monoclinic hafnium dioxide, complex of an Al-for-Hf substitution and a N-for-O substitution, charge -1, spin 1/2, on the O site with 3 Hf at a mean 2.08 Å, about C1 symmetry, nucleus: Hf with 6 O at 2.03 to 2.28 Å and 1 N at 2.17 Å, 2.17 Å from the atom with the most spin | DD-PBE0 on HSE06 geometries (remark: this charge is never the stable one; the isotropic part lacks core polarization) | A_iso(¹⁷⁷Hf): -26.9 MHz | ¹⁷⁷Hf anisotropic hyperfine parameter b (A∥ = a + 2b): 1.14 MHz